DFT results

AgIn5Ga2 (space group Cmcm) | r²SCAN | width of hyperbolic range 0.00 eV | mean interband ε2 from 800 to 2500 nm 82
hexagonal Fe<sub>3</sub>Ge<sub>2</sub> (space group P-6m2, hexagonal) | r²SCAN | width of hyperbolic range 0.00 eV | mean interband ε2 from 800 to 2500 nm 27
trigonal PdPtGe<sub>2</sub> (space group P-3m1, trigonal) | r²SCAN | width of hyperbolic range 0.00 eV | mean interband ε2 from 800 to 2500 nm 24
tetragonal Ba<sub>2</sub>Pt<sub>4</sub>Ga<sub>3</sub>Ge (space group P-4m2, tetragonal) | r²SCAN | width of hyperbolic range 0.00 eV | mean interband ε2 from 800 to 2500 nm 37
tetragonal CaLa<sub>4</sub>Ag<sub>5</sub> (space group P4/mmm, tetragonal) | r²SCAN | width of hyperbolic range 0.00 eV | mean interband ε2 from 800 to 2500 nm 29
tetragonal BaAu<sub>4</sub>Ga<sub>4</sub> (space group P4<sub>2</sub>/nmc, tetragonal) | r²SCAN | width of hyperbolic range 0.00 eV | mean interband ε2 from 800 to 2500 nm 50
hexagonal MgInGa (space group P-62m, hexagonal) | r²SCAN | width of hyperbolic range 0.00 eV | mean interband ε2 from 800 to 2500 nm 79
orthorhombic Na<sub>2</sub>PdPtIn<sub>4</sub> (space group Amm2, orthorhombic) | r²SCAN | width of hyperbolic range 0.00 eV | mean interband ε2 from 800 to 2500 nm 33
tetragonal Sr<sub>2</sub>Pt<sub>3</sub>ZnGa<sub>4</sub> (space group P-4m2, tetragonal) | r²SCAN | width of hyperbolic range 0.00 eV | mean interband ε2 from 800 to 2500 nm 40
Sr2NiRh3Ga4 (space group P-4m2) | r²SCAN | width of hyperbolic range 0.00 eV | mean interband ε2 from 800 to 2500 nm 47
orthorhombic Mg<sub>2</sub>Hf<sub>3</sub>Ag<sub>2</sub> (space group Cmmm, orthorhombic) | r²SCAN | width of hyperbolic range 0.00 eV | mean interband ε2 from 800 to 2500 nm 42
hexagonal CeNi<sub>3</sub> (space group P6<sub>3</sub>/mmc, hexagonal) | r²SCAN | width of hyperbolic range 0.00 eV | mean interband ε2 from 800 to 2500 nm 58
rhombohedral LiSc<sub>2</sub>MgHg<sub>4</sub> (space group R-3m, rhombohedral) | r²SCAN | width of hyperbolic range 0.00 eV | mean interband ε2 from 800 to 2500 nm 33
orthorhombic Cu<sub>3</sub>Si (space group Imm2, orthorhombic) | r²SCAN | width of hyperbolic range 0.00 eV | mean interband ε2 from 800 to 2500 nm 22
rhombohedral Ba<sub>2</sub>Au<sub>6</sub>GaSi<sub>2</sub> (space group R-3m, rhombohedral) | r²SCAN | width of hyperbolic range 0.00 eV | mean interband ε2 from 800 to 2500 nm 32
monoclinic Ca<sub>6</sub>MgAg<sub>5</sub> (space group P2/m, monoclinic) | r²SCAN | width of hyperbolic range 0.00 eV | mean interband ε2 from 800 to 2500 nm 7.8
tetragonal Ca<sub>2</sub>Rh<sub>4</sub>Ga<sub>3</sub>Ge (space group P-4m2, tetragonal) | r²SCAN | width of hyperbolic range 0.00 eV | mean interband ε2 from 800 to 2500 nm 40
orthorhombic BaMg<sub>10</sub>Ag<sub>2</sub> (space group Fmmm, orthorhombic) | r²SCAN | width of hyperbolic range 0.00 eV | mean interband ε2 from 800 to 2500 nm 51
tetragonal SrScPd<sub>2</sub>Al (space group I-4m2, tetragonal) | r²SCAN | width of hyperbolic range 0.00 eV | mean interband ε2 from 800 to 2500 nm 26
orthorhombic HfPd<sub>3</sub>Pt<sub>4</sub> (space group Immm, orthorhombic) | r²SCAN | width of hyperbolic range 0.00 eV | mean interband ε2 from 800 to 2500 nm 54
tetragonal Zr<sub>8</sub>Pd<sub>3</sub>Zn (space group P4/mmm, tetragonal) | r²SCAN | width of hyperbolic range 0.00 eV | mean interband ε2 from 800 to 2500 nm 37
In6GaSn2 (space group C2/m) | r²SCAN | width of hyperbolic range 0.00 eV | mean interband ε2 from 800 to 2500 nm 90
orthorhombic CaNiAl<sub>3</sub> (space group Pnma, orthorhombic) | r²SCAN | width of hyperbolic range 0.00 eV | mean interband ε2 from 800 to 2500 nm 42
Hg2UCl5 (space group I4/mmm) | r²SCAN+rVV10 | width of hyperbolic range 2.41 eV | mean interband ε2 from 800 to 2500 nm 0.21
monoclinic Y<sub>2</sub>RhZn<sub>3</sub> (space group Cm, monoclinic) | r²SCAN | width of hyperbolic range 0.00 eV | mean interband ε2 from 800 to 2500 nm 49
orthorhombic CaZn<sub>2</sub>Ga<sub>3</sub> (space group Immm, orthorhombic) | r²SCAN | width of hyperbolic range 0.00 eV | mean interband ε2 from 800 to 2500 nm 59
orthorhombic Nb<sub>14</sub>MoRu (space group Cmmm, orthorhombic) | r²SCAN | width of hyperbolic range 0.00 eV | mean interband ε2 from 800 to 2500 nm 43
monoclinic Sc<sub>6</sub>PtP<sub>2</sub>Se<sub>3</sub> (space group C2/m, monoclinic) | r²SCAN | width of hyperbolic range 0.00 eV | mean interband ε2 from 800 to 2500 nm 20
tetragonal YAgIn<sub>2</sub> (space group I4/mmm, tetragonal) | r²SCAN | width of hyperbolic range 0.00 eV | mean interband ε2 from 800 to 2500 nm 47
hexagonal Sc<sub>6</sub>PtAs<sub>2</sub> (space group P-62m, hexagonal) | r²SCAN | width of hyperbolic range 0.00 eV | mean interband ε2 from 800 to 2500 nm 27
tetragonal NiAu<sub>4</sub>Zn<sub>5</sub> (space group P4/mmm, tetragonal) | r²SCAN | width of hyperbolic range 0.00 eV | mean interband ε2 from 800 to 2500 nm 23
orthorhombic SrMgNiZn<sub>2</sub> (space group Imm2, orthorhombic) | r²SCAN | width of hyperbolic range 0.00 eV | mean interband ε2 from 800 to 2500 nm 43